Calculated properties

## Ni3Pt2 (#166), substitutional gold impurity at the platinum site, x_Au = 25%
r2SCAN results
density of states within about 0.4 eV of the Fermi level: 0.899 states/eV per atom
spin polarisation near the Fermi level: -63.62 %
net spin moment of the cell: 5.686 μB
largest spin moment on one atom: 0.975 μB

## Hf2ZrTiN2 (Amm2), (010) surface, 7.5 Å film
PBEsol results
density of states within about 0.2 eV of the Fermi level: 0.868 states/eV per atom

## TlCuZrSe3 (Cmcm), (110) surface, 11.0 Å film
PBEsol results
surface energy: 0.49 J/m2

## Ba4S4Se3Te (#8)
rev-vdW-DF2 results
volume: 30.7 Å³/atom

## (001)-oriented pyrite-type N2Pt surface, thickness t = 4.8 Å
r2SCAN results
remark: doubtful: the cell's symmetry or starting geometry may have kept it from a lower structure
distance between the film's outermost nuclei: 3.740 Å

## Al2N6Ti5V3 (#156), substitutional bismuth impurity at the titanium site (site 2 of 5), x_Bi = 5%
r2SCAN+D3(BJ)-ATM results
density of states within about 0.4 eV of the Fermi level: 0.510 states/eV per atom

## AuCaLaPd, slab cut parallel to the (110) plane, approx. thickness 10 Å, Ni instead of the outermost Au
SOGGA results
density of states within about 0.2 eV of the Fermi level: 0.743 states/eV per atom

## AsGe2N7Y4Zn2 (#8), small pair separation
LDA results
computed widest gap near the Fermi level: 0.471 eV
computed gap between filled and empty levels: 0.471 eV

## Ba4Ca3Sr (#123), neutral barium monovacancy, supercell size: 32 atoms, reference: pure elements
PET-OMat-S (machine-learned potential) results
formation energy: 0.99 eV

## (010)-oriented OTi6 surface (#65), thickness t = 8.1 Å
WC results
density of states within about 0.2 eV of the Fermi level: 1.417 states/eV per atom

## Ba3Fe2O9Sn (#123), neutral barium monovacancy (site 1 of 2), supercell size: 30 atoms, reference: pure elements
PBEsol results
formation energy: 7.93 eV

## Ag3Au8In2 (#65), substitutional germanium impurity at the indium site, substitution level 1/4
r2SCAN results
lattice constant a: 7.782 Å
lattice constant b: 16.80 Å
lattice constant c: 3.945 Å
mean distance from the doped site to its 8 nearest neighbours: 2.783 Å
change in volume per atom: -1.148 %

## Cd3ZnSTe3 (Amm2)
HSE06 results
mean electron effective mass: 0.13 m_e

## wolframite-type GaO4Ta, substitutional platinum impurity at the gallium site, substitution level 1/4
HSE06 results
lattice constant a: 4.604 Å
lattice constant b: 5.657 Å
lattice constant c: 5.004 Å
mean distance from the doped site to its 6 nearest neighbours: 2.082 Å
change in volume per atom: 2.521 %

## (100)-oriented Cd4FeOSe4 surface (#82), thickness t = 9.1 Å
PBEsol results
work function: 4.72 eV

## BaO8S2Zn (#147), neutral sulfur monovacancy, periodic cell with 36 atoms
vdW-DF-C09 results
net spin moment of the cell: 6 μB
largest spin moment on one atom: 1.399 μB

## (0001)-oriented CeCl6Cs2 surface (#164), thickness t = 18.0 Å
PBEsol results
computed band gap: 1.76 eV

## RhCo (P-3m1), (10-10) surface, 9.0 Å film
HSE06 results
remark: doubtful: the cells may be in different spin or electronic states, so their differences needn't come from the stated change
work function: 4.49 eV

## V3FeMn2Ge2N2 (Fmm2)
r2SCAN results
density of states within about 0.4 eV of the Fermi level: 0.622 states/eV per atom
spin polarisation near the Fermi level: -29.65 %
largest spin moment on one atom: 2.966 μB

## C3GaNSi3 (#6)
r2SCAN results
formation energy: -0.45 eV/atom

## Al9NiPt5 (#156), neutral aluminum monovacancy (site 4 of 9), periodic cell with 45 atoms
optB86b-vdW results
remark: doubtful
density of states within about 0.4 eV of the Fermi level: 0.249 states/eV per atom

## (100)-oriented Cu2GeSe3 surface (#36), thickness t = 11.7 Å
HSE06 results
computed smallest direct gap: 1.373 eV
observed: bulk Cu2GeSe3 (Imm2): band gap = 0.78 eV (direct)

## Au2Ti (#139), substitutional bismuth impurity at the gold site, substitution level 1/18
MACE-MPA-0 (machine-learned potential) results
substitution energy: 1.94 eV

## double perovskite CoNbO6Sr2 (#225), substitutional zinc impurity at the cobalt site, substitution level 1/4
HSE12 results
remark: doubtful: the run may have ended in a false, metastable or unconverged electronic or spin state
computed widest gap near the Fermi level: 2.928 eV
computed gap between filled and empty levels: 0.000 eV
net spin moment of the cell: 1 μB
largest spin moment on one atom: 0.091 μB